[DFT (LDA)] cubic Ni₇V (Fm3̄m, cubic), (001) in-plane biaxial strain of +1% (remark: doubtful): V/N = 10.3 Å³ per atom
[PET-OMAD-S (machine-learned potential)] rhombohedral Li₄Sc₄Te₇Se (R3m, rhombohedral): V/N = 25.3 Å³ per atom
[PBEsol+D3(BJ)] GaAlP2 (C2/m): V/N = 20.3 Å³ per atom
[MACE-MPA-0 (machine-learned potential)] orthorhombic CoMnV₆ (Cmmm, orthorhombic), at 7.5 gigapascals: V/N = 12.2 Å³ per atom
[DFT-PBEsol] YAgSi (P-62m): V/N = 19.3 Å³ per atom
[BEEF-vdW] V3Cr4 (R-3): V/N = 12.3 Å³ per atom
[DFT-r2SCAN] tetragonal AlV₂ (I4/mcm, tetragonal) (remark: doubtful): V/N = 14.4 Å³ per atom
[SevenNet-l3i5 (machine-learned potential)] rhombohedral Ir₆WMoGe₈ (R3, rhombohedral), at 16 gigapascals: V/N = 14.0 Å³ per atom